Relaxed structures from a DFT study of the In vacancy at the In core of the Lomer edge dislocation in InP (F-43m)

They can include metastable forms and reference structures, such as a clean host or a free molecule. Learned potentials proposed many of the starting structures, and made any amorphous part.

The defect in the dipole's cell (In279P280, charge -1), relaxed in r2SCAN:
559
Lattice="20.6708 -20.9767 -2.0937 20.6722 20.9767 2.0832 0 0 16.707" pbc="T T T"
P 6.973 -5.341 -0.058
In 5.726 -0.859 -0.086
In 20.696 -18.772 -0.01
P 22.852 -17.271 -0.011
P 18.724 -17.212 -0.005
In 25.409 -12.854 -0.016
In 21.263 -12.783 -0.004
In 17.208 -12.647 0.001
In 13.129 -12.444 0.002
P 27.558 -11.379 -0.01
P 23.361 -11.29 -0.008
P 19.284 -11.204 -0.001
P 11.021 -11.089 0.006
P 15.231 -11.096 0.009
In 8.926 -6.902 -0.007
In 13.087 -6.899 -0.002
In 17.182 -6.822 -0.003
In 21.198 -6.744 -0.003
In 25.356 -6.75 -0.006
In 29.58 -6.668 -0.007
In 33.802 -6.664 -0.006
P 11.003 -5.529 0.012
P 15.104 -5.417 -0.005
P 19.123 -5.223 -0.006
P 23.237 -5.231 -0.006
P 27.413 -5.185 -0.007
P 35.966 -5.182 -0.007
P 31.688 -5.071 -0.007
In 12.39 -1.189 -0.011
In 1.567 -0.77 -0.012
In 16.315 -0.832 -0.008
In 20.476 -0.764 -0.005
In 24.685 -0.737 -0.006
In 28.964 -0.65 -0.007
In 34.416 -0.651 -0.009
In 38.696 -0.738 -0.013
P 9.067 -2.488 1.986
In 8.487 1.947 1.951
P 20.223 -20.211 2.083
In 23.124 -15.807 2.083
In 19.003 -15.749 2.085
P 25.297 -14.358 2.081
P 21.114 -14.26 2.084
P 17.118 -14.082 2.088
In 19.291 -9.752 2.085
In 23.369 -9.785 2.081
In 27.55 -9.829 2.08
In 11.014 -9.669 2.086
In 15.207 -9.676 2.089
P 8.916 -8.297 2.091
P 13.112 -8.296 2.094
P 25.455 -8.274 2.081
P 17.266 -8.244 2.087
P 21.32 -8.23 2.082
P 29.619 -8.226 2.08
In 10.993 -4.07 2.069
In 7.074 -3.961 2.066
In 14.971 -3.989 2.079
In 18.893 -3.758 2.083
In 23.016 -3.743 2.082
In 27.262 -3.671 2.081
In 36.124 -3.667 2.079
In 31.693 -3.519 2.08
P 12.962 -2.546 2.075
P 16.79 -2.266 2.081
P 5.256 -2.24 2.066
P 20.883 -2.221 2.083
P 25.047 -2.21 2.082
P 38.335 -2.209 2.078
P 29.362 -2.12 2.081
P 34.018 -2.12 2.08
In 13.535 2.008 2.071
In 4.194 2.151 2.067
In 17.836 2.186 2.081
In 22.014 2.216 2.083
In 37.28 2.249 2.078
In 26.103 2.253 2.082
In 29.915 2.759 2.081
In 33.468 2.758 2.08
P 11.028 3.185 2.06
P 6.454 3.565 2.058
P 15.59 3.607 2.08
P 19.861 3.722 2.084
P 23.988 3.77 2.083
P 27.809 4.075 2.082
P 35.574 4.073 2.081
P 31.692 4.473 2.081
In 8.944 7.962 2.073
In 13.109 7.996 2.087
In 17.323 8.171 2.083
In 21.461 8.215 2.086
In 25.509 8.339 2.085
In 29.583 8.535 2.085
P 11.018 9.581 2.084
P 15.166 9.627 2.088
P 19.371 9.716 2.086
P 23.441 9.791 2.089
P 27.485 9.887 2.088
In 17.364 14.244 2.087
In 21.519 14.239 2.091
In 25.565 14.211 2.064
P 19.479 15.753 2.084
P 23.584 15.753 2.094
In 20.698 -18.773 4.177
P 22.853 -17.271 4.177
P 18.725 -17.214 4.173
In 25.407 -12.852 4.177
In 21.26 -12.782 4.172
In 17.203 -12.642 4.173
In 13.124 -12.437 4.173
P 27.557 -11.378 4.171
P 23.359 -11.289 4.171
P 19.281 -11.202 4.172
P 11.017 -11.077 4.174
P 15.226 -11.089 4.172
In 8.944 -6.879 4.175
In 13.067 -6.867 4.172
In 17.176 -6.815 4.172
In 25.358 -6.75 4.168
In 21.199 -6.745 4.167
In 29.582 -6.669 4.168
In 33.804 -6.663 4.167
P 10.999 -5.469 4.173
P 6.95 -5.368 4.175
P 15.101 -5.406 4.172
P 19.125 -5.225 4.17
P 23.239 -5.232 4.17
P 27.415 -5.185 4.169
P 35.969 -5.181 4.167
P 31.69 -5.071 4.168
In 9.635 -1.207 4.173
In 12.38 -1.204 4.173
In 1.565 -0.769 4.177
In 5.727 -0.838 4.178
In 16.315 -0.833 4.172
In 20.476 -0.765 4.171
In 24.686 -0.738 4.17
In 28.965 -0.651 4.169
In 34.418 -0.651 4.168
In 38.699 -0.738 4.167
P 7.932 0.643 4.174
P 14.108 0.627 4.172
P 3.743 0.734 4.176
P 18.295 0.741 4.171
P 22.487 0.768 4.171
P 26.699 0.828 4.17
P 36.682 0.826 4.167
P 30.574 1.375 4.168
P 32.808 1.374 4.168
In 11.018 4.756 4.172
In 6.67 5.034 4.174
In 15.391 5.096 4.172
In 19.598 5.199 4.174
In 23.714 5.238 4.172
In 27.697 5.51 4.171
In 35.689 5.508 4.17
In 31.693 5.827 4.17
P 8.922 6.405 4.174
P 13.12 6.423 4.173
P 17.437 6.661 4.172
P 21.611 6.737 4.176
P 25.599 6.901 4.173
P 29.589 7.14 4.173
P 33.797 7.139 4.172
In 11.019 11.143 4.174
In 15.175 11.177 4.173
In 19.359 11.219 4.176
In 23.446 11.259 4.167
In 27.496 11.3 4.174
P 17.269 12.722 4.173
P 13.089 12.756 4.174
P 21.405 12.762 4.179
P 25.47 12.774 4.158
In 19.705 17.242 4.17
In 23.831 17.235 4.167
P 21.831 18.761 4.168
P 20.221 -20.216 6.265
In 23.123 -15.802 6.269
In 19.001 -15.748 6.261
P 25.301 -14.357 6.274
P 21.111 -14.256 6.259
P 17.115 -14.082 6.257
In 19.288 -9.75 6.258
In 23.361 -9.771 6.252
In 27.55 -9.822 6.258
In 11.014 -9.668 6.262
In 15.205 -9.676 6.255
P 8.915 -8.296 6.259
P 13.111 -8.295 6.251
P 25.453 -8.27 6.257
P 17.264 -8.242 6.258
P 21.312 -8.222 6.257
P 29.62 -8.222 6.256
In 10.994 -4.071 6.277
In 7.074 -3.961 6.284
In 14.972 -3.991 6.266
In 18.895 -3.76 6.259
In 23.016 -3.744 6.258
In 27.262 -3.672 6.257
In 36.125 -3.667 6.256
In 31.693 -3.52 6.257
P 12.963 -2.548 6.271
P 16.791 -2.267 6.261
P 5.258 -2.239 6.292
P 20.883 -2.222 6.259
P 25.047 -2.211 6.258
P 38.336 -2.21 6.256
P 29.362 -2.121 6.257
P 34.019 -2.121 6.256
In 13.536 2.008 6.273
In 4.196 2.152 6.285
In 17.835 2.184 6.263
In 22.014 2.214 6.26
In 37.281 2.247 6.257
In 26.102 2.251 6.259
In 29.915 2.757 6.257
In 33.468 2.756 6.257
P 11.029 3.185 6.285
P 6.455 3.566 6.29
P 15.59 3.607 6.265
P 19.861 3.72 6.261
P 23.988 3.769 6.26
P 27.809 4.072 6.258
P 35.574 4.07 6.257
P 31.692 4.47 6.257
In 8.944 7.964 6.273
In 13.11 7.998 6.258
In 17.324 8.169 6.262
In 21.471 8.225 6.261
In 25.509 8.341 6.259
In 29.585 8.539 6.258
P 11.018 9.581 6.263
P 15.167 9.627 6.258
P 19.372 9.713 6.262
P 23.451 9.806 6.26
P 27.485 9.89 6.259
In 17.366 14.244 6.26
In 25.55 14.19 6.259
In 21.528 14.254 6.26
P 19.481 15.758 6.26
P 23.599 15.774 6.262
P 9.068 -2.488 6.36
In 8.489 1.949 6.394
P 18.713 -17.212 8.349
In 21.255 -12.778 8.345
In 25.39 -12.815 8.339
In 17.203 -12.645 8.343
In 13.127 -12.443 8.345
P 27.558 -11.369 8.346
P 23.342 -11.267 8.341
P 19.277 -11.199 8.345
P 11.02 -11.088 8.342
P 15.228 -11.094 8.337
In 13.088 -6.901 8.347
In 17.181 -6.823 8.348
In 21.197 -6.743 8.347
In 25.355 -6.748 8.346
In 29.581 -6.667 8.345
In 33.803 -6.662 8.343
P 11.004 -5.53 8.334
P 23.236 -5.23 8.348
P 27.413 -5.185 8.346
P 35.967 -5.182 8.344
P 31.689 -5.071 8.345
In 20.476 -0.766 8.348
In 24.685 -0.738 8.347
In 28.964 -0.652 8.346
In 34.417 -0.653 8.346
In 38.698 -0.739 8.348
P 22.487 0.767 8.348
P 26.698 0.827 8.347
P 36.68 0.825 8.345
P 30.572 1.374 8.346
P 32.806 1.373 8.346
In 19.601 5.198 8.35
In 23.715 5.237 8.348
In 27.696 5.511 8.345
In 35.688 5.507 8.344
In 31.692 5.827 8.345
P 13.145 6.45 8.35
P 21.613 6.737 8.346
P 25.599 6.901 8.345
P 29.589 7.14 8.343
P 33.796 7.139 8.341
In 11.022 11.148 8.35
In 15.177 11.181 8.344
In 19.362 11.224 8.345
In 27.497 11.301 8.344
P 17.271 12.725 8.347
P 13.091 12.76 8.348
P 21.409 12.766 8.343
In 20.684 -18.774 8.36
P 22.829 -17.268 8.353
In 8.926 -6.902 8.357
P 15.104 -5.418 8.352
P 6.974 -5.34 8.409
P 19.122 -5.223 8.35
In 12.393 -1.191 8.357
In 5.728 -0.857 8.446
In 1.569 -0.771 8.366
In 16.317 -0.835 8.352
P 14.122 0.634 8.372
P 3.744 0.725 8.374
P 18.298 0.739 8.351
In 11.059 4.783 8.378
In 6.671 5.02 8.409
In 15.397 5.094 8.361
P 8.928 6.401 8.366
P 17.441 6.661 8.353
In 23.447 11.261 8.351
P 25.471 12.776 8.36
In 19.705 17.242 8.351
In 23.833 17.235 8.356
P 21.832 18.761 8.352
In 9.655 -1.134 8.508
P 7.922 0.671 8.645
P 20.208 -20.23 10.437
In 23.101 -15.793 10.436
In 18.99 -15.745 10.436
P 25.246 -14.297 10.434
P 21.093 -14.246 10.435
P 17.107 -14.076 10.435
In 19.295 -9.756 10.435
In 23.363 -9.771 10.435
In 27.549 -9.82 10.434
In 11.021 -9.691 10.434
In 15.224 -9.699 10.429
P 8.921 -8.326 10.434
P 13.126 -8.331 10.421
P 17.271 -8.251 10.434
P 25.453 -8.268 10.435
P 21.315 -8.223 10.436
P 29.62 -8.221 10.434
In 18.885 -3.758 10.44
In 23.009 -3.743 10.437
In 27.257 -3.671 10.435
In 36.121 -3.668 10.433
In 31.69 -3.519 10.434
P 12.95 -2.596 10.422
P 16.776 -2.265 10.448
P 20.874 -2.22 10.439
P 25.041 -2.211 10.437
P 38.33 -2.214 10.433
P 29.357 -2.12 10.435
P 34.014 -2.122 10.433
In 17.842 2.186 10.441
In 22.015 2.214 10.437
In 37.274 2.247 10.435
In 26.102 2.252 10.435
In 29.912 2.759 10.433
In 33.463 2.756 10.436
P 19.867 3.72 10.439
P 23.988 3.769 10.437
P 27.807 4.075 10.434
P 35.568 4.072 10.433
P 31.689 4.473 10.434
In 13.121 8.02 10.433
In 17.331 8.179 10.435
In 21.465 8.217 10.433
In 25.511 8.339 10.433
In 29.583 8.535 10.431
P 11.021 9.591 10.439
P 15.177 9.641 10.434
P 19.378 9.723 10.435
P 23.444 9.793 10.43
P 27.486 9.888 10.429
In 17.365 14.244 10.437
In 21.522 14.243 10.433
P 19.48 15.754 10.438
P 23.588 15.758 10.433
In 11.045 -4.191 10.451
In 14.986 -4.014 10.451
In 7.038 -3.908 10.527
P 5.218 -2.222 10.546
In 13.527 2.043 10.461
In 4.162 2.143 10.501
P 11.111 3.227 10.462
P 6.425 3.536 10.507
P 15.607 3.601 10.453
In 8.948 7.971 10.453
In 25.566 14.212 10.455
P 9.173 -2.535 10.703
In 8.516 1.96 10.987
In 20.68 -18.773 12.514
P 22.823 -17.265 12.52
P 18.711 -17.21 12.525
In 21.256 -12.778 12.527
In 25.391 -12.816 12.53
In 17.204 -12.646 12.526
In 13.13 -12.444 12.527
P 27.558 -11.37 12.523
P 23.343 -11.268 12.529
P 19.278 -11.2 12.527
P 11.022 -11.088 12.528
P 15.229 -11.093 12.527
In 13.122 -6.961 12.528
In 8.942 -6.933 12.529
In 17.198 -6.835 12.527
In 21.202 -6.746 12.526
In 25.357 -6.749 12.525
In 29.581 -6.667 12.523
In 33.802 -6.662 12.523
P 11.044 -5.598 12.528
P 6.94 -5.443 12.528
P 15.113 -5.444 12.528
P 19.128 -5.225 12.526
P 23.238 -5.23 12.525
P 27.413 -5.185 12.524
P 35.965 -5.181 12.522
P 31.688 -5.07 12.523
In 12.239 -1.383 12.527
P 9.57 -1.317 12.525
In 1.58 -0.763 12.531
In 16.215 -0.826 12.526
In 20.44 -0.765 12.525
In 24.671 -0.737 12.524
In 28.957 -0.65 12.523
In 34.41 -0.652 12.522
In 38.688 -0.738 12.521
In 6.087 -0.627 12.55
P 13.929 0.548 12.527
P 3.767 0.639 12.53
P 18.235 0.721 12.525
P 22.463 0.761 12.525
P 26.688 0.826 12.524
P 36.669 0.824 12.521
P 30.564 1.378 12.523
P 32.798 1.372 12.522
In 11.11 4.81 12.533
In 6.596 5.099 12.528
In 15.414 5.115 12.527
In 19.607 5.201 12.525
In 23.717 5.239 12.524
In 27.697 5.512 12.523
In 35.684 5.509 12.52
In 31.691 5.829 12.521
P 8.924 6.398 12.528
P 13.17 6.483 12.527
P 17.456 6.676 12.525
P 21.617 6.74 12.524
P 25.601 6.904 12.522
P 29.589 7.143 12.521
P 33.794 7.143 12.52
In 11.024 11.152 12.528
In 15.176 11.184 12.527
In 19.359 11.224 12.526
In 23.428 11.242 12.519
In 27.492 11.287 12.522
P 17.269 12.726 12.526
P 25.454 12.744 12.518
P 13.092 12.762 12.527
P 21.404 12.766 12.525
In 19.705 17.243 12.526
In 23.843 17.227 12.519
P 21.832 18.747 12.531
In 8.465 1.917 14.03
P 9.169 -2.534 14.348
In 7.035 -3.909 14.531
P 5.208 -2.233 14.529
P 6.415 3.533 14.547
P 20.219 -20.215 14.61
In 23.122 -15.801 14.603
In 19 -15.746 14.612
P 25.302 -14.359 14.595
P 21.11 -14.255 14.614
P 17.115 -14.078 14.617
In 19.296 -9.756 14.618
In 23.364 -9.773 14.619
In 27.55 -9.823 14.611
In 11.02 -9.691 14.622
In 15.224 -9.7 14.624
P 8.92 -8.326 14.624
P 13.127 -8.332 14.633
P 17.272 -8.251 14.62
P 25.454 -8.27 14.613
P 21.316 -8.224 14.617
P 29.62 -8.222 14.612
In 11.042 -4.188 14.603
In 14.985 -4.012 14.603
In 18.885 -3.757 14.612
In 23.009 -3.742 14.613
In 27.257 -3.67 14.612
In 36.12 -3.667 14.612
In 31.689 -3.519 14.612
P 12.949 -2.595 14.633
P 16.776 -2.264 14.604
P 20.874 -2.219 14.612
P 25.041 -2.21 14.612
P 38.329 -2.213 14.609
P 29.357 -2.12 14.611
P 34.013 -2.122 14.611
In 4.153 2.144 14.559
In 13.521 2.05 14.59
In 17.842 2.187 14.609
In 22.016 2.215 14.612
In 37.272 2.249 14.606
In 26.102 2.253 14.613
In 29.912 2.761 14.613
In 33.463 2.757 14.608
P 11.103 3.214 14.589
P 15.608 3.601 14.599
P 19.867 3.72 14.611
P 23.989 3.77 14.612
P 27.807 4.076 14.612
P 35.567 4.074 14.61
P 31.689 4.475 14.611
In 8.948 7.97 14.603
In 13.121 8.02 14.621
In 17.33 8.179 14.616
In 21.465 8.218 14.614
In 25.507 8.338 14.613
In 29.584 8.535 14.612
P 11.021 9.591 14.616
P 15.176 9.641 14.619
P 19.377 9.722 14.616
P 23.443 9.795 14.613
P 27.485 9.884 14.612
In 17.363 14.245 14.616
In 21.52 14.247 14.615
In 25.515 14.16 14.613
P 19.476 15.754 14.615
P 23.583 15.76 14.615
P 7.914 0.667 16.41
In 9.651 -1.134 16.543
In 6.672 5.016 16.645
P 14.12 0.636 16.677
P 3.742 0.725 16.686
P 18.298 0.74 16.699
P 22.488 0.768 16.701
P 26.698 0.829 16.701
P 36.679 0.827 16.697
P 30.572 1.376 16.699
P 32.806 1.376 16.698
In 11.059 4.775 16.668
In 15.396 5.095 16.692
In 19.6 5.197 16.7
In 23.715 5.239 16.702
In 27.697 5.513 16.701
In 35.688 5.509 16.699
In 31.693 5.829 16.7
P 8.929 6.397 16.688
P 13.143 6.448 16.703
P 17.441 6.662 16.7
P 21.612 6.737 16.702
P 25.599 6.903 16.702
P 29.59 7.142 16.702
P 33.797 7.142 16.701
In 11.021 11.148 16.705
In 15.174 11.181 16.709
In 19.358 11.223 16.706
In 23.427 11.242 16.707
In 27.492 11.287 16.703
P 17.267 12.725 16.706
P 25.454 12.744 16.708
P 13.09 12.76 16.706
P 21.403 12.765 16.705
In 19.704 17.243 16.703
In 23.835 17.219 16.715
P 21.829 18.747 16.697
